When CuPt$_{3}$Au$_{3}$In$_{3}$ (space group P3m1) is calculated with PET-OMat-S (machine-learned potential) (remark: without LO-TO splitting), the top optical phonon is 182 cm-1.
We ran vdW-DF-cx on TlHCl$_{2}$ (space group P2$_{1}$/m) (remark: doubtful: it relaxed to a cell whose proportions differ from the given one's by over 8%; without LO-TO splitting) and found that its top optical phonon is 2118 cm-1.
When C$_{7}$H$_{7}$FO$_{4}$ (space group P$\bar{1}$) is calculated with rVV10 (remark: without LO-TO splitting), the top optical phonon is 3457 cm-1.
When Hg$_{3}$STe$_{2}$ (space group Imm2) is calculated with vdW-DF2 (remark: without LO-TO splitting), the top optical phonon is 198 cm-1.
We ran HSE06 hybrid DFT on Li$_{6}$MoO$_{6}$ (space group R$\bar{3}$) (remark: without LO-TO splitting) and found that its top optical phonon is 787 cm-1.
We ran MACE-MPA-0 (machine-learned potential) on Ru3NiGe4 (space group Pm) (remark: without LO-TO splitting) and found that its top optical phonon is 241 cm-1.
We ran HSE06 hybrid DFT on SrLi$_{2}$Cu (space group Cmcm) (remark: without LO-TO splitting) and found that its top optical phonon is 309 cm-1.
We ran PET-MAD-S 1.6 (machine-learned potential) on Ge7S6Te (space group R-3m) (remark: without LO-TO splitting) and found that its top optical phonon is 243 cm-1.
When Nb$_{3}$RhCo$_{4}$Ir$_{4}$ (space group P2/m) is calculated with PET-OMat-S (machine-learned potential) (remark: without LO-TO splitting), the top optical phonon is 237 cm-1.
When TbPdC$_{2}$ (space group Amm2) is calculated with SevenNet-0 (machine-learned potential) (remark: without LO-TO splitting), the top optical phonon is 1523 cm-1.
When Ru$_{7}$Ni (space group Fm$\bar{3}$m) is calculated with DFT (PBEsol) (remark: without LO-TO splitting), the top optical phonon is 213 cm-1.
We ran rVV10 on C3H3FN2O3 (space group P21/m) (remark: without LO-TO splitting) and found that its top optical phonon is 3121 cm-1.